Simulation summary

crystal & space group & system & method & remark & maximum zone-center phonon frequency (no LO-TO splitting) [cm⁻¹] \\
\hline
Pb2ZrTiO6 & P4/mmm & - & MACE-MPA-0+D3(BJ) (machine-learned potential) & without LO-TO splitting & 738 \\
monoclinic BeMgS$_{6}$Zn$_{4}$ & Cm, No. 8 & - & PET-MAD-S 1.6 (machine-learned potential) & without LO-TO splitting & 525 \\
tetragonal CoNi$_{3}$ & I4/mmm, No. 139 & - & PET-OMat-S (machine-learned potential) & without LO-TO splitting & 275 \\
VFe2Al & Fm-3m & -1% biaxial strain in the (001) plane & DFT-LDA & without LO-TO splitting & 406 \\
Cd2PbSiP4 & I-42m & - & PET-OMat-S (machine-learned potential) & without LO-TO splitting & 448 \\
tetragonal Bi$_{3}$SbTl$_{4}$ & I4/mmm, No. 139 & - & DFT (PBEsol) & without LO-TO splitting & 81 \\
Ni7AuSn8 & P-3m1 & - & HSE06 hybrid DFT & without LO-TO splitting & 264 \\
HfTa5C3Ge3 & P3m1 & - & MACE-MPA-0 (machine-learned potential) & without LO-TO splitting & 602 \\